Computed values

orthorhombic CrHf3N5 (Cmcm)
functional: a learned potential, harmonic, on a structure that the potential relaxed and DFT didn't
lowest optical phonon at Γ (negative if imaginary) by a learned potential: 58 cm⁻¹
highest phonon at Γ without the LO shift by a learned potential: 745 cm⁻¹
lowest phonon among the waves that double the cell (negative if imaginary) by a learned potential: 37 cm⁻¹
most imaginary phonon (negative, or 0 if there is none) by a learned potential: 0 cm⁻¹
top of the phonon spectrum by a learned potential: 745 cm⁻¹
mean phonon frequency by a learned potential: 380 cm⁻¹

MnSi2B2O8 (P-3)
functional: r²SCAN+U
bulk modulus: 152 GPa

Sr4CaO5 (I4/m)
functional: HSE06
computed band gap: 4.88 eV

hexagonal Ag2MnSe3S (P6_3/mmc)
functional: r²SCAN+rVV10
computed band gap: 0.00 eV

orthorhombic LaRuZn2 (Cmcm)
functional: r²SCAN+rVV10
volume: 19.3 Å³/atom

orthorhombic HfTa2CoB3 (Cmcm)
functional: r2SCAN
energy of formation: -0.69 eV/atom

orthorhombic In4As2S3 (Cmc2_1)
functional: r²SCAN+rVV10
volume: 25.5 Å³/atom

monoclinic Zn5Cr2N7 (Cc), (001) facet
functional: r2SCAN
surface energy: 1.41 J/m2